Task: estimate the GGA-PBEsol result for TiAlO3 in R3c (+3% uniaxial strain along [1-100], other dimensions held) (remark: doubtful).
Answer: energy relative to the unstrained cell 9.356 meV/atom